Calculated properties

When Cs3AgH4 (space group Imm2) is calculated with HSE06, the average volume per atom is 26 Å^3/atom.

We ran HSE06 on LiEuBi (space group P63/mmc) (using the LiBaBi cell parameters) (remark: doubtful) and found that its calculated E_gap is 0.4 eV.

When Rh4As4Te3Se (space group R3) is calculated with HSE06, the calculated E_gap is 0.9 eV.

We ran r2SCAN on CaLaAgSe3 (space group P21/m) and found that its calculated Eg^dir is 1.204 eV.